At the LDA level, chalcopyrite-type LiPN2 shows an effective mass of electrons of 0.43 m_0.

At the r²SCAN level, InGaS2Te (Cc) shows an effective mass of electrons of 0.27 m_0.

At the HISS+SOC level, Ba3BeN2S (P4/mmm, no. 123) shows an effective mass of electrons of 0.45 m_0.

At the GGA-PBEsol level, FrCsBaSrF6 (F-43m) shows an effective mass of electrons of 0.43 m_0.

At the HSE06 level, Ba3BeN2O (P4/mmm) (remark: doubtful) shows an effective mass of electrons of 0.50 m_0.

At the r²SCAN+D4 level, Rb3LuBrCl5 (P1, no. 1) shows an effective mass of electrons of 0.45 m_0.

According to r²SCAN, ordered Cs0.5Rb0.5Mg0.75Cd0.25P (Fmm2, no. 42) has an effective mass of electrons of 0.28 m_0.

At the GGA-PBEsol level, LiAg2In3O6 (C2/m, no. 12) shows an effective mass of electrons of 0.41 m_0.

At the N12 level, CsKCdO2 (C2/m, no. 12) shows an effective mass of electrons of 0.40 m_0.

According to r²SCAN, Au3VS2Te2 (Cmm2, no. 35) (remark: doubtful) has an effective mass of electrons of 1.59 m_0.

At the rSCAN level, rock-salt NaBr (Fm-3m) shows an effective mass of electrons of 0.32 m_0.

According to rVV10+SOC, ordered Mo0.5W0.5SeTe (P-6m2, no. 187) has an effective mass of electrons of 0.57 m_0.

At the GGA-PBEsol level, ordered Cs1.5RbLi0.5Sb (R-3m, no. 166) shows an effective mass of electrons of 0.16 m_0.

At the WC level, LiHfPtAl (F-43m, no. 216) shows an effective mass of electrons of 1.60 m_0.

At the mBJ level, ordered Cd0.6Hg0.4S0.8Se0.2 (R3m, no. 160) shows an effective mass of electrons of 0.18 m_0.

At the rev-vdW-DF2 level, Hf3TeSe5 (P31m, no. 157) (remark: doubtful: the gap is so narrow that the bands may be inverted) shows an effective mass of electrons of 0.41 m_0.

According to GGA-PBEsol, AgAl3Sb2Te2 (P-4m2) has an effective mass of electrons of 0.10 m_0.

According to BEEF-vdW, CdZn2S2Te (Imm2, no. 44) has an effective mass of electrons of 0.10 m_0.

According to r²SCAN+D3(BJ)-ATM, AgInCl3Br (P1, no. 1) has an effective mass of electrons of 0.50 m_0.

At the OFR2 level, ordered Al0.8Ga0.2As (Imm2, no. 44) (remark: doubtful) shows an effective mass of electrons of 0.33 m_0.

According to rVV10, ordered CdBr1.25Cl0.75 (Pm, no. 6) has an effective mass of electrons of 0.27 m_0.

At the HISS+SOC level, Cd4Zn2Se5Te (P3m1) shows an effective mass of electrons of 0.13 m_0.

At the SCAN level, Rb2InLaS4 (P2/m) shows an effective mass of electrons of 0.27 m_0.

According to BLYP, SrSn2Te3 (P-3m1, no. 164) has an effective mass of electrons of 0.18 m_0.

According to GGA-PBEsol, ordered CdS0.75Te0.25 (Pmn2_1, no. 31) has an effective mass of electrons of 0.10 m_0.

According to GGA-PBEsol, ordered Cs1.5K0.5AgAs (Pm, no. 6) (remark: doubtful) has an effective mass of electrons of 0.40 m_0.

At the r²SCAN+SOC level, K2MnCl4Br2 (I4/mmm) shows an effective mass of electrons of 0.75 m_0.

At the GGA-PBEsol level, CdGa2SiO6 (R3, no. 146) shows an effective mass of electrons of 0.25 m_0.

According to GGA-PBEsol, Al6P5As (Pmm2) has an effective mass of electrons of 0.31 m_0.

At the GGA-PBEsol level, ordered KCaP0.5As0.5 (P4mm, no. 99) shows an effective mass of electrons of 0.26 m_0.

At the r²SCAN+D3(BJ)-ATM level, ScAg2GaS4 (I-4, no. 82) shows an effective mass of electrons of 0.92 m_0.

At the LDA level, Cs3K3BrCl2I3 (Cm, no. 8) shows an effective mass of electrons of 0.34 m_0.